Calculated properties

r2SCAN run on Ca3SbBO3 (No. 194) finished: formation energy from the elements = -2.60 eV/atom
r²SCAN+rVV10 run on GeW17Se36 (No. 187) finished: formation energy from the elements = -0.54 eV/atom
r2SCAN run on SrYIn (No. 194) finished: formation energy from the elements = -0.40 eV/atom
r2SCAN run on K4TeO4 (No. 2) finished: formation energy from the elements = -1.53 eV/atom